Calculated properties

crystal & space group & system & method & result \\
\hline
Sr2BaS3 & Immm & - & DFT-HSE06 & calculated lowest direct band-gap energy E_dir 3.496 eV; orientationally averaged effective hole mass (harmonic average) 0.551 mₑ; isotropic shear modulus μ (Hill approximation) 30.63 GPa; aggregate Young's modulus Y (VRH) 75.92 GPa; Hill-averaged Poisson ratio 0.239; vL (polycrystal) 4.812 km s⁻¹ \\
half-Heusler CoMnTe & - & uniaxially strained by +3% along [111], zero transverse strain & DFT-r2SCAN & magnetic moment per atom 1.33 Bohr magnetons per atom \\